Calculated properties

Compound, System, Theory, Result
"first transition state of silicon wet etching by OH⁻, modelled as aqueous cleavage of the Si-Si bond of the cluster SiF3-Si(OH)3", "3 further explicit waters, etchant at 1 mol/L, associative path; at this point: Si-O forms and 2 H transfers", B3LYP-D4/C-PCM, Si(central)–Si(leaving) bond length 2.346 Å; absolute value of the imaginary frequency 991 cm-1; silicon–oxygen separation along the forming bond 1.897 Å; angle of the bond being formed to the leaving-group bond 91 degrees
second transition state in the aqueous cleavage of the Si-Si bond of Si(OH)3-Si(SiH3)(GeH3)2 (a cluster model of SiGe) by OH⁻, "3 further explicit waters, etchant at 1 mol/L, associative path; at this point: Si-Si breaks", B3LYP-D4/C-PCM, Si(central)–Si(leaving) bond length 2.761 Å; absolute value of the imaginary frequency 96 cm-1
second transition state in the aqueous cleavage of the Si-Si bond of Si(OH)3-SiH(SiH3)2 (a cluster model of silicon) by water, "3 further explicit waters, in pure water, associative path; at this point: Si-Si breaks and H transfer", B3LYP-D4/C-PCM, Si(central)–Si(leaving) bond length 2.942 Å; absolute value of the imaginary frequency 119 cm-1
"second intermediate in the aqueous cleavage of the Si-Si bond of Si(OH)2-Si on an edge of a ten-atom cage cut from silicon and capped with H, as on a (100) face (a cluster model of silicon) by water (helped by NH3)", "3 further explicit waters, etchant at 1 mol/L, associative path; at this point: with the bond broken and a new group on the center", B3LYP-D4/C-PCM, Si(central)–Si(leaving) bond length 4.153 Å